Relaxed structures from a DFT study of an O vacancy near the interface of HfO2/SiO2 on Si0.5Ge0.5(001) strained to Si

They can include metastable forms and reference structures, such as a clean host or a free molecule. Learned potentials proposed many of the starting structures, and made any amorphous part.

A reaction's end (Ge40H6Hf33O130Si82), relaxed in r2SCAN:
291
Lattice="10.8885 0 0 0 10.8885 0 1.0953 -0.3708 38.3968" pbc="T T T"
O 2.809 2.745 0.006
O 8.268 8.125 0.051
Si 9.427 9.262 0.146
Si 4.001 3.851 0.17
Si 1.931 7.041 0.247
Si 3.991 9.429 0.231
Si 1.56 1.732 0.27
Si 7.177 6.96 0.345
Si 7.45 1.799 0.43
Si 9.077 3.61 0.44
Si 0.159 8.092 1.443
Si 2.788 0.083 1.498
Si 5.605 2.734 1.544
Ge 5.557 8.212 1.528
Si 8.436 0.034 1.573
Si 2.986 5.478 1.582
Ge 10.919 2.784 1.675
Si 8.264 5.402 1.683
Si 4.205 1.372 2.913
Si 9.711 6.782 2.943
Ge 1.492 9.507 2.886
Ge 6.967 9.594 2.939
Ge 1.504 4.188 2.979
Ge 4.271 6.833 3.032
Ge 9.705 1.311 3.111
Ge 6.881 4.08 3.064
Si 5.532 0.013 4.342
Si 2.863 2.735 4.305
Si 8.329 8.163 4.297
Si 8.307 2.725 4.419
Si 11.007 5.48 4.41
Si 2.871 8.214 4.356
Ge 5.583 5.471 4.497
Ge 0.205 10.827 4.454
Ge 6.923 1.349 5.758
Ge 1.559 1.403 5.805
Ge 4.132 4.082 5.8
Si 9.665 4.09 5.791
Ge 1.515 6.84 5.759
Ge 7.007 6.868 5.824
Si 4.217 9.544 5.774
Ge 9.618 9.496 5.792
Si 2.896 0.012 7.189
Si 8.292 0.016 7.172
Ge 5.56 2.729 7.181
Si 10.998 2.724 7.185
Si 8.339 5.448 7.194
Si 2.839 5.492 7.194
Si 5.549 8.184 7.189
Ge 11.014 8.155 7.213
Ge 4.211 1.374 8.627
Si 9.631 1.363 8.566
Ge 1.49 4.106 8.571
Ge 6.935 4.118 8.591
Si 4.196 6.814 8.586
Ge 9.642 6.797 8.65
Ge 6.964 9.522 8.575
Ge 1.504 9.561 8.598
Ge 5.616 0.003 10.016
Si 10.936 -0.019 9.958
Si 8.284 2.716 9.961
Si 2.881 2.8 9.984
Si 5.527 5.454 9.982
Si 2.856 8.168 9.983
Si 8.3 8.188 10.033
Ge 11.022 5.432 10.066
Ge 1.475 1.37 11.229
Si 4.224 4.122 11.43
Ge 9.561 4.074 11.423
Ge 6.911 6.793 11.383
Ge 4.225 9.512 11.394
Si 9.632 9.534 11.442
Ge 6.977 1.383 11.451
Ge 1.492 6.866 11.459
Si 2.833 0.065 12.629
Ge 10.995 2.647 12.711
Si 5.533 2.702 12.812
Si 2.902 5.515 12.816
Si 8.231 5.471 12.84
Si 8.296 -0.022 12.871
Ge 5.617 8.181 12.88
Si 10.925 8.169 12.872
Ge 1.454 4.12 14.032
Si 4.138 1.324 14.111
Ge 1.56 9.58 14.053
Ge 6.911 3.998 14.249
Ge 9.72 1.262 14.258
Si 9.476 6.88 14.286
Ge 4.164 6.883 14.351
Ge 6.96 9.588 14.402
Si 10.774 5.272 15.348
Si 2.575 2.544 15.351
Si 0.53 0.187 15.54
Si 8.666 2.941 15.493
Si 5.801 5.668 15.508
H 7.099 6.49 15.482
Si 3.257 8.801 15.523
Si 5 10.488 15.469
O 1.518 1.432 15.937
O 9.726 4.118 15.948
Si 8.028 8.056 16.002
H 0.674 5.883 16.44
O 3.131 3.308 16.683
H 5.249 0.095 16.851
O 8.169 2.187 16.852
O 6.641 8.215 16.937
O 2.522 8.697 17.014
O 11.225 10.279 16.967
O 5.373 5.536 17.076
O 9.114 8.017 17.263
H 6.666 7.81 17.81
Si 1.345 9.395 17.905
Si 2.689 3.399 18.24
O 6.568 3.584 18.289
Si 7.933 2.716 18.361
O 1.162 3.98 18.375
O 10.139 5.895 18.396
Si 5.427 4.707 18.454
Si 9.919 7.489 18.563
O 11.338 8.258 18.633
O 9.328 3.439 18.816
O 2.797 1.941 18.91
O 3.915 4.277 18.876
Si 10.605 4.459 18.994
O 2.052 10.306 19.04
O 7.517 1.506 19.323
O 6.018 5.637 19.643
Si 2.169 0.808 19.864
O 9.081 7.744 19.968
O 0.669 1.335 20.235
O 6.763 10.062 20.328
Si 7.629 0.539 20.598
O 10.834 4.667 20.571
O 9.233 0.271 20.75
Si 6.462 5.21 21.149
O 3.032 0.615 21.211
Si 10.483 1.053 21.386
O 7.906 4.544 21.397
Si 9.27 7.999 21.565
Hf 6.073 8.818 21.675
O 5.352 4.174 21.761
O 6.46 6.677 21.862
O 10.436 8.966 21.926
O 7.184 1.188 22
O 3.322 5.771 21.997
O 10.093 2.42 22.247
Hf 9.79 4.47 22.168
O 4.216 8.243 22.204
O 9.396 6.584 22.413
O 7.936 8.58 22.404
O 2.923 3.156 22.507
Si 3.959 4.381 22.528
O 1.618 7.708 22.485
O 11.136 0.294 22.663
Si 3.083 7.2 22.702
O 5.45 10.3 22.922
Hf 3.225 1.048 23.128
O 11.359 4.824 23.484
Hf 0.764 9.246 23.46
O 2.657 9.967 23.623
Hf 7.657 6.652 23.678
Hf 6.651 0.86 23.885
O 4.978 1.975 23.924
O 1.661 1.826 24.072
O 3.909 4.618 24.184
O 6.538 5.024 24.151
Hf 10.504 1.55 24.288
O 8.927 4.878 24.29
O 8.476 1.998 24.352
O 3.417 7.225 24.378
O 5.949 7.636 24.371
Hf 1.916 3.839 24.51
Hf 4.501 9.212 24.472
O 11.532 7.837 24.995
Hf 10.498 6.042 25.074
O 8.803 7.468 25.128
O 10.695 10.61 25.061
O 6.289 10.158 25.232
Hf 7.569 3.621 25.349
Hf 5.106 5.94 25.315
O 3.785 0.348 25.395
O 11.063 3.084 25.589
O 1.447 5.49 25.805
O 6.647 1.682 25.892
Hf 4.608 2.212 26.064
O 2.783 3.021 26.234
O 5.652 4.026 26.26
Hf 2.221 7.328 26.346
O 3.778 8.785 26.371
O 6.764 6.283 26.652
O 3.825 6.036 26.839
O 9.854 6.002 26.945
O 8.664 9.779 26.861
Hf 6.881 -0.237 27.101
Hf 8.36 7.596 27.122
Hf 10.582 10.432 27.119
O 1.514 0.785 27.174
O 8.057 3.768 27.242
O 1.339 9.129 27.203
Hf 3.078 10.486 27.243
O 9.981 1.463 27.365
Hf 0.993 2.724 27.489
O 4.751 0.897 27.691
O 6.553 8.822 27.892
Hf 6.566 4.923 28.221
O 2.006 6.913 28.404
O 10.029 7.95 28.359
O 7.324 1.139 28.533
O 10.447 3.92 28.536
O 2.295 3.796 28.649
Hf 8.934 2.503 28.713
O 4.959 3.672 28.772
Hf 3.434 5.475 28.823
O 8.078 6.18 28.878
Hf 10.009 5.859 29.088
O 5.279 6.391 29.178
O 2.821 9.734 29.204
O 10.673 10.341 29.201
Hf 0.886 8.518 29.313
Hf 5.651 1.89 29.537
O 0.971 1.871 29.671
O 7.347 3.475 29.734
Hf 5.811 8.331 29.718
O 5.464 10.492 29.993
O 3.779 1.516 30.224
O 11.124 6.939 30.447
Hf 2.4 2.973 30.529
O 9.329 1.891 30.607
O 2.958 5.116 30.708
O 7.424 8.197 30.696
Hf 10.944 0.494 30.915
Hf 3.663 10.373 30.853
O 9.575 4.678 31.06
O 4.447 8.475 31.217
O 0.952 9.366 31.221
O 5.887 2.52 31.569
Hf 7.97 3.251 31.726
O 1.988 0.864 31.923
O 1.091 3.698 31.971
Si 10.612 4.511 32.279
Si 7.747 8.401 32.266
O 3.531 3.382 32.401
O 7.108 4.933 32.399
O 9.206 7.837 32.532
Hf 11.198 7.874 32.477
O 9.917 0.095 32.602
O 2.426 7.22 32.587
O 7.498 9.95 32.629
Si 4.865 2.608 32.843
Hf 2.548 5.19 32.783
O 7.837 1.704 32.945
O 11.268 5.817 32.952
O 3.249 9.842 33.025
O 6.532 7.592 33.082
Si 8.441 0.245 33.242
O 4.298 1.12 33.207
Si 2.783 0.48 33.315
O 4.753 5.946 33.26
Hf 4.088 7.956 33.288
O 9.786 3.585 33.369
Si 6.402 5.939 33.413
O 5.46 3.33 34.18
O 11.214 8.727 34.267
O 1.946 0.778 34.624
O 2.467 5.196 34.743
O 7.202 5.835 34.83
O 8.284 0.065 34.864
Si 9.998 3.432 35.035
O 3.444 7.61 35.143
O 11.522 2.878 35.38
O 3.499 2.537 35.648
O 8.797 2.511 35.564
O 9.663 4.915 35.567
O 9.274 7.464 35.57
Si 5.125 2.798 35.704
Si 10.771 8.137 35.696
O 6.206 1.566 35.826
Si 1.968 1.952 35.755
Si 8.508 6.051 35.785
Si 2.462 6.448 35.765
Si 7.819 1.242 35.869
O 11.843 6.977 36.045
O 10.821 9.207 36.949
O 5.448 3.787 36.963
O 1.865 1.248 37.209
O 2.871 5.871 37.23
O 7.896 5.948 37.285
O 8.143 0.78 37.371
H 5.69 9.607 37.384
H 10.646 3.652 37.501
O 3.96 7.943 38.213

A reaction's end (Ge40H6Hf33O130Si82), relaxed in HSE06:
291
Lattice="10.8885 0 0 0 10.8885 0 1.0953 -0.3708 38.3968" pbc="T T T"
O 2.835 2.739 0.031
O 8.298 8.122 0.075
Si 9.45 9.263 0.145
Si 4.021 3.849 0.172
Si 1.956 7.054 0.243
Si 4.016 9.44 0.233
Si 1.586 1.728 0.278
Si 7.198 6.966 0.349
Si 7.465 1.801 0.441
Si 9.091 3.608 0.451
Si 0.187 8.099 1.444
Si 2.819 0.09 1.506
Ge 5.582 8.223 1.529
Si 8.462 0.035 1.573
Si 5.628 2.743 1.556
Si 3.01 5.485 1.575
Ge 0.054 2.79 1.675
Si 8.289 5.408 1.685
Si 4.234 1.377 2.919
Si 9.742 6.785 2.938
Ge 1.522 9.512 2.887
Ge 6.994 9.598 2.943
Ge 1.531 4.196 2.974
Ge 4.3 6.839 3.03
Ge 9.733 1.315 3.11
Ge 6.91 4.089 3.07
Si 5.562 0.02 4.345
Si 2.892 2.743 4.302
Si 8.362 8.164 4.292
Si 8.341 2.734 4.418
Si 0.148 5.486 4.407
Si 2.904 8.223 4.356
Ge 5.617 5.487 4.5
Ge 0.24 10.837 4.453
Ge 1.593 1.412 5.807
Ge 6.958 1.356 5.755
Ge 4.164 4.093 5.791
Si 9.702 4.097 5.791
Ge 1.548 6.846 5.754
Ge 7.048 6.878 5.835
Ge 9.649 9.502 5.781
Si 4.25 9.553 5.776
Si 2.933 0.022 7.193
Si 8.333 0.024 7.163
Ge 5.594 2.742 7.17
Si 11.036 2.736 7.188
Si 8.381 5.449 7.201
Si 2.88 5.504 7.186
Si 5.59 8.204 7.194
Ge 11.048 8.166 7.202
Ge 4.249 1.395 8.626
Si 9.672 1.363 8.558
Ge 1.539 4.12 8.567
Ge 6.973 4.111 8.595
Si 4.244 6.819 8.577
Ge 9.686 6.813 8.648
Ge 1.537 9.565 8.594
Ge 7.001 9.553 8.582
Si 10.975 -0.01 9.958
Ge 5.666 0.054 10.029
Si 8.317 2.69 9.959
Si 2.932 2.824 9.99
Si 5.57 5.458 9.978
Si 2.909 8.176 9.964
Si 8.335 8.205 10.024
Ge 11.085 5.458 10.057
Ge 1.527 1.382 11.218
Si 4.284 4.134 11.448
Ge 9.61 4.074 11.363
Ge 6.943 6.812 11.371
Ge 4.267 9.537 11.366
Si 9.656 9.549 11.436
Ge 7.015 1.408 11.522
Ge 1.579 6.872 11.46
Si 2.904 0.095 12.619
Ge 11.027 2.663 12.671
Si 2.994 5.535 12.845
Si 8.287 5.457 12.769
Si 11.001 8.199 12.816
Si 8.306 -0.066 12.92
Si 5.608 2.789 12.898
Ge 5.62 8.192 12.858
Ge 1.527 4.104 13.988
Ge 1.59 9.624 14.016
Si 4.22 1.324 14.127
Ge 9.72 1.31 14.207
Si 9.605 6.816 14.153
Ge 6.972 4.184 14.334
Ge 4.251 6.908 14.411
Ge 6.974 9.473 14.463
Si 2.616 2.527 15.327
Si 10.864 5.247 15.319
Si 0.517 0.239 15.464
Si 8.703 2.987 15.478
Si 3.216 8.809 15.529
Si 5.018 10.449 15.492
Si 6.105 6.034 15.641
Si 8.005 7.621 15.73
O 1.542 1.435 15.889
O 9.814 4.115 15.926
H 0.722 5.912 16.409
O 3.117 3.313 16.658
O 8.225 2.192 16.823
H 5.283 0.043 16.88
O 11.131 10.34 16.868
O 2.413 8.733 16.989
O 5.467 5.744 17.141
O 8.653 7.822 17.265
Si 1.195 9.435 17.833
O 6.609 3.654 18.132
Si 2.681 3.408 18.213
Si 7.952 2.761 18.312
O 10.103 5.909 18.337
O 1.176 4.038 18.374
Si 5.454 4.73 18.392
O 11.071 8.325 18.428
Si 9.701 7.466 18.479
O 9.341 3.469 18.776
O 3.949 4.273 18.79
O 2.751 1.946 18.879
H 5.714 8.581 18.878
Si 10.602 4.5 18.974
O 1.878 10.326 19
O 7.472 1.627 19.324
H 5.555 7.113 19.497
O 5.347 8.078 19.611
O 5.999 5.575 19.671
Si 2.094 0.821 19.833
O 8.972 7.735 19.929
O 0.628 1.4 20.235
O 6.732 10.206 20.322
O 10.788 4.718 20.548
Si 7.592 0.655 20.602
O 9.19 0.364 20.726
O 2.967 0.603 21.164
Si 6.424 5.168 21.205
Si 10.447 1.103 21.384
O 7.866 4.513 21.415
Si 9.187 8.002 21.525
Hf 5.988 8.835 21.543
O 5.3 4.139 21.772
O 6.383 6.644 21.877
O 10.367 8.946 21.899
O 7.156 1.297 22.003
O 3.318 5.79 22.005
Hf 9.765 4.504 22.166
O 10.084 2.458 22.262
O 7.838 8.575 22.322
O 9.316 6.595 22.378
O 4.21 8.261 22.353
O 2.868 3.171 22.494
Si 3.913 4.379 22.539
O 1.605 7.727 22.462
O 11.063 0.294 22.642
Si 3.052 7.199 22.738
O 5.366 10.355 22.872
Hf 3.185 1.033 23.094
Hf 0.712 9.246 23.433
O 11.322 4.85 23.482
O 2.59 9.987 23.615
Hf 7.593 6.671 23.674
Hf 6.586 0.874 23.851
O 4.91 1.987 23.909
O 1.624 1.825 24.046
O 3.865 4.609 24.188
O 6.504 5.025 24.156
Hf 10.469 1.552 24.284
O 8.889 4.891 24.273
O 8.445 2.002 24.36
O 3.359 7.196 24.405
O 5.91 7.614 24.431
Hf 4.483 9.207 24.428
Hf 1.869 3.834 24.508
O 11.494 7.837 24.972
O 10.663 10.61 25.049
Hf 10.455 6.049 25.073
O 8.764 7.464 25.121
O 6.272 10.157 25.186
Hf 7.536 3.622 25.345
Hf 5.07 5.923 25.335
O 3.759 0.346 25.384
O 11.034 3.079 25.582
O 1.399 5.491 25.804
O 6.594 1.683 25.855
Hf 4.561 2.207 26.035
O 2.737 3.021 26.226
O 5.617 4.017 26.265
Hf 2.187 7.328 26.334
O 3.731 8.792 26.337
O 6.736 6.267 26.668
O 3.785 6.037 26.849
O 9.807 6.003 26.944
O 8.637 9.775 26.853
Hf 6.853 -0.236 27.06
Hf 8.327 7.59 27.12
Hf 10.558 10.435 27.107
O 1.484 0.781 27.169
O 8.015 3.756 27.243
O 1.304 9.125 27.196
Hf 3.05 10.479 27.224
O 9.961 1.464 27.362
Hf 0.966 2.72 27.488
O 4.716 0.903 27.673
O 6.524 8.835 27.881
Hf 6.54 4.92 28.234
O 1.975 6.914 28.401
O 9.999 7.937 28.356
O 7.288 1.137 28.501
O 10.412 3.915 28.531
Hf 8.9 2.495 28.702
O 2.266 3.796 28.651
O 4.936 3.681 28.799
Hf 3.405 5.479 28.825
O 8.051 6.175 28.888
Hf 9.982 5.859 29.08
O 5.247 6.403 29.179
O 2.801 9.726 29.189
O 10.652 10.335 29.19
Hf 0.86 8.514 29.299
Hf 5.623 1.878 29.527
O 0.953 1.871 29.682
O 7.325 3.46 29.737
Hf 5.794 8.345 29.712
O 5.43 10.493 29.981
O 3.757 1.513 30.226
O 11.094 6.94 30.441
Hf 2.386 2.975 30.528
O 9.296 1.87 30.593
O 2.925 5.11 30.709
O 7.406 8.229 30.696
Hf 3.63 10.371 30.843
Hf 10.921 0.488 30.903
O 9.569 4.647 31.085
O 4.437 8.487 31.217
O 0.935 9.361 31.207
O 5.882 2.495 31.574
Hf 7.956 3.238 31.723
O 1.974 0.849 31.927
O 1.094 3.689 31.988
Si 10.613 4.494 32.296
Si 7.744 8.411 32.262
O 3.538 3.389 32.39
O 7.104 4.919 32.417
O 9.201 7.847 32.519
Hf 11.191 7.865 32.464
O 9.91 0.094 32.6
O 2.427 7.216 32.587
O 7.496 9.952 32.653
Si 4.857 2.6 32.841
Hf 2.545 5.189 32.783
O 11.27 5.812 32.942
O 7.846 1.706 32.96
O 3.243 9.843 33.022
O 6.539 7.589 33.075
O 4.277 1.123 33.213
Si 8.444 0.247 33.251
Si 2.771 0.475 33.315
O 4.763 5.956 33.271
Hf 4.089 7.957 33.279
O 9.811 3.578 33.403
Si 6.411 5.942 33.418
O 5.45 3.313 34.183
O 11.209 8.71 34.263
O 1.945 0.779 34.63
O 2.471 5.212 34.745
O 7.216 5.848 34.834
O 8.296 0.068 34.875
Si 10.015 3.427 35.061
O 3.455 7.624 35.141
O 11.535 2.872 35.42
O 8.819 2.503 35.59
O 9.664 4.905 35.594
O 9.292 7.455 35.585
O 3.508 2.523 35.668
Si 5.132 2.785 35.706
Si 10.784 8.134 35.697
O 6.222 1.564 35.831
Si 1.98 1.939 35.769
Si 8.518 6.051 35.794
Si 2.479 6.463 35.761
Si 7.833 1.241 35.879
O 11.864 6.99 36.059
O 5.459 3.771 36.967
O 10.831 9.204 36.951
O 1.896 1.227 37.222
O 2.896 5.894 37.228
O 7.904 5.961 37.294
O 8.144 0.787 37.387
H 5.71 9.619 37.386
H 10.653 3.652 37.513
O 3.981 7.96 38.229

A reaction's end (Ge40H6Hf33O130Si82), relaxed in HSE06:
291
Lattice="10.8885 0 0 0 10.8885 0 1.0953 -0.3708 38.3968" pbc="T T T"
O 2.81 2.728 0.027
O 8.27 8.115 0.074
Si 3.997 3.835 0.181
Si 9.426 9.25 0.157
Si 3.985 9.425 0.24
Si 1.562 1.716 0.28
Si 1.928 7.038 0.251
Si 7.441 1.789 0.446
Si 7.175 6.955 0.355
Si 9.064 3.596 0.458
Si 2.787 0.075 1.511
Si 0.156 8.08 1.451
Ge 5.552 8.204 1.533
Si 8.431 0.021 1.577
Si 5.598 2.722 1.558
Si 2.979 5.468 1.581
Ge 10.914 2.772 1.678
Si 8.258 5.394 1.693
Si 4.201 1.362 2.923
Si 9.708 6.771 2.947
Ge 1.488 9.496 2.891
Ge 6.961 9.584 2.945
Ge 1.498 4.18 2.979
Ge 4.265 6.821 3.033
Ge 9.7 1.298 3.114
Ge 6.875 4.07 3.071
Si 5.526 0.002 4.347
Si 2.856 2.726 4.306
Si 8.325 8.151 4.297
Si 8.303 2.715 4.419
Si 11 5.467 4.412
Si 2.867 8.204 4.358
Ge 5.574 5.461 4.501
Ge 0.201 10.814 4.458
Ge 6.919 1.338 5.758
Ge 1.553 1.394 5.805
Ge 4.123 4.072 5.803
Si 9.66 4.079 5.791
Ge 1.509 6.829 5.758
Ge 7.002 6.858 5.824
Si 4.212 9.533 5.775
Ge 9.611 9.484 5.794
Si 2.892 0.001 7.186
Si 8.288 0.007 7.172
Ge 5.554 2.718 7.179
Si 10.99 2.713 7.183
Si 8.334 5.436 7.19
Si 2.832 5.484 7.195
Ge 11.009 8.143 7.213
Si 5.542 8.173 7.188
Ge 4.205 1.363 8.625
Si 9.625 1.354 8.564
Ge 1.483 4.096 8.568
Ge 6.929 4.108 8.588
Si 4.189 6.805 8.585
Ge 9.635 6.785 8.648
Ge 6.959 9.509 8.571
Ge 1.501 9.551 8.595
Ge 5.611 -0.011 10.01
Si 10.929 -0.031 9.951
Si 8.28 2.707 9.956
Si 2.875 2.791 9.978
Si 5.52 5.444 9.976
Si 2.854 8.159 9.982
Si 8.295 8.178 10.03
Ge 11.015 5.42 10.063
Ge 1.469 1.359 11.22
Ge 6.972 1.371 11.441
Si 4.216 4.112 11.42
Ge 9.553 4.066 11.422
Ge 6.902 6.784 11.378
Ge 4.225 9.5 11.397
Si 9.626 9.524 11.435
Ge 1.481 6.859 11.453
Si 2.828 0.057 12.621
Ge 10.987 2.631 12.703
Si 5.521 2.685 12.795
Si 2.897 5.509 12.8
Si 8.217 5.459 12.835
Si 8.293 -0.032 12.86
Ge 5.617 8.167 12.886
Si 10.912 8.159 12.868
Ge 1.451 4.11 14.011
Ge 1.556 9.569 14.043
Si 4.132 1.312 14.102
Ge 6.895 3.979 14.228
Ge 9.714 1.247 14.253
Ge 4.152 6.867 14.343
Si 9.463 6.868 14.281
Ge 6.968 9.582 14.399
Si 2.571 2.539 15.339
Si 10.765 5.256 15.326
H 7.071 6.484 15.396
Si 0.535 0.181 15.531
Si 8.652 2.933 15.474
Si 5.803 5.657 15.486
Si 3.259 8.793 15.506
Si 5 10.475 15.451
O 1.513 1.431 15.913
O 9.712 4.109 15.912
Si 8.079 8.08 15.997
H 0.658 5.858 16.426
O 3.112 3.306 16.673
H 5.24 0.077 16.836
O 8.153 2.196 16.839
O 6.686 8.158 16.917
O 2.54 8.702 17.003
O 11.247 10.282 16.962
O 5.409 5.523 17.063
O 9.161 8.066 17.256
H 6.697 7.708 17.765
Si 1.373 9.407 17.896
Si 2.678 3.417 18.227
Si 7.932 2.724 18.348
O 6.549 3.56 18.304
O 1.156 4.004 18.367
Si 5.429 4.703 18.442
O 10.155 5.928 18.389
Si 9.948 7.521 18.56
O 11.372 8.277 18.637
O 9.315 3.478 18.779
O 3.908 4.297 18.848
O 2.783 1.969 18.913
Si 10.599 4.483 18.98
O 2.084 10.325 19.02
O 7.557 1.508 19.315
O 6.019 5.628 19.634
Si 2.172 0.821 19.854
O 9.113 7.773 19.963
O 0.663 1.314 20.227
O 6.763 10.077 20.32
Si 7.633 0.547 20.595
O 10.81 4.669 20.558
O 9.231 0.268 20.772
Si 6.452 5.215 21.146
O 3.033 0.639 21.201
Si 10.486 1.052 21.387
O 7.891 4.552 21.413
Si 9.273 8.004 21.564
Hf 6.07 8.823 21.656
O 5.337 4.19 21.76
O 6.447 6.682 21.852
O 7.176 1.199 21.989
O 3.313 5.789 22.007
O 10.424 8.967 21.967
O 10.101 2.421 22.242
Hf 9.783 4.475 22.164
O 4.221 8.254 22.206
O 9.388 6.584 22.398
O 7.928 8.571 22.384
O 2.919 3.178 22.516
Si 3.952 4.4 22.533
O 1.626 7.733 22.489
O 11.144 0.302 22.664
Si 3.087 7.219 22.707
O 5.476 10.289 22.923
Hf 3.211 1.064 23.118
O 11.342 4.825 23.488
Hf 0.772 9.261 23.472
O 2.671 9.985 23.62
Hf 7.65 6.657 23.667
Hf 6.651 0.869 23.874
O 4.965 1.964 23.916
O 1.657 1.845 24.065
O 3.908 4.633 24.186
O 6.536 5.034 24.16
Hf 10.507 1.567 24.282
O 8.475 2.011 24.348
O 8.92 4.888 24.284
O 3.419 7.243 24.38
O 5.949 7.637 24.379
Hf 1.913 3.854 24.515
Hf 4.509 9.223 24.474
O 11.531 7.849 25
Hf 10.492 6.053 25.07
O 8.798 7.462 25.122
O 10.701 10.633 25.064
O 6.29 10.176 25.235
Hf 5.108 5.946 25.325
O 3.783 0.353 25.409
Hf 7.565 3.632 25.354
O 11.068 3.087 25.593
O 1.442 5.506 25.794
O 6.641 1.698 25.873
Hf 4.604 2.212 26.052
O 2.78 3.029 26.229
O 5.649 4.032 26.265
Hf 2.221 7.338 26.35
O 3.773 8.798 26.37
O 6.762 6.289 26.662
O 3.819 6.048 26.842
O 9.85 6.013 26.943
O 8.673 9.784 26.86
Hf 6.892 -0.228 27.099
Hf 8.364 7.598 27.121
Hf 10.591 10.449 27.122
O 1.518 0.792 27.186
O 8.047 3.774 27.25
O 1.342 9.14 27.21
Hf 3.08 10.492 27.254
O 9.989 1.475 27.378
Hf 0.993 2.729 27.494
O 4.754 0.917 27.689
O 6.567 8.839 27.899
Hf 6.568 4.935 28.23
O 2.005 6.92 28.403
O 10.033 7.946 28.361
O 7.321 1.154 28.525
O 10.445 3.929 28.537
Hf 8.932 2.514 28.718
O 2.297 3.799 28.652
O 4.965 3.694 28.793
Hf 3.436 5.48 28.825
O 8.082 6.189 28.878
Hf 10.013 5.87 29.085
O 5.274 6.409 29.179
O 2.825 9.738 29.214
O 10.678 10.343 29.199
Hf 0.886 8.524 29.314
Hf 5.651 1.9 29.538
O 0.972 1.88 29.686
O 7.349 3.477 29.744
Hf 5.818 8.346 29.723
O 5.462 10.5 29.985
O 3.784 1.525 30.229
O 11.123 6.945 30.447
Hf 2.404 2.982 30.533
O 9.322 1.887 30.605
O 2.95 5.116 30.706
O 7.426 8.215 30.707
Hf 10.941 0.496 30.915
Hf 3.671 10.385 30.86
O 9.585 4.664 31.083
O 4.464 8.496 31.229
O 0.937 9.368 31.221
O 5.896 2.514 31.58
Hf 7.975 3.251 31.735
O 1.992 0.857 31.926
O 1.106 3.7 31.986
Si 10.626 4.505 32.297
Si 7.757 8.409 32.273
O 3.547 3.394 32.394
O 7.115 4.93 32.418
O 9.214 7.844 32.53
Hf 11.202 7.874 32.48
O 9.922 0.103 32.605
O 2.44 7.226 32.59
O 7.511 9.954 32.645
Si 4.868 2.61 32.846
Hf 2.559 5.198 32.785
O 11.283 5.819 32.947
O 7.853 1.708 32.955
O 3.258 9.849 33.028
O 6.549 7.596 33.089
O 4.291 1.127 33.204
Si 8.453 0.251 33.251
Si 2.783 0.482 33.318
O 4.77 5.961 33.269
Hf 4.099 7.962 33.294
O 9.815 3.585 33.396
Si 6.417 5.946 33.423
O 5.452 3.321 34.19
O 11.209 8.719 34.275
O 1.947 0.782 34.625
O 2.48 5.212 34.742
O 7.215 5.844 34.839
O 8.295 0.068 34.872
Si 10.014 3.427 35.059
O 3.459 7.619 35.148
O 11.534 2.873 35.413
O 8.815 2.502 35.578
O 9.664 4.905 35.591
O 9.289 7.452 35.587
O 3.505 2.52 35.663
Si 5.128 2.785 35.713
Si 10.78 8.132 35.706
O 6.218 1.563 35.825
Si 1.976 1.938 35.77
Si 8.516 6.047 35.8
Si 2.479 6.459 35.766
Si 7.829 1.241 35.877
O 11.862 6.986 36.051
O 5.447 3.763 36.977
O 10.822 9.194 36.964
O 1.881 1.222 37.216
O 2.882 5.88 37.23
O 7.897 5.949 37.295
O 8.138 0.785 37.382
H 5.678 9.603 37.391
H 10.62 3.635 37.516
O 3.947 7.948 38.234
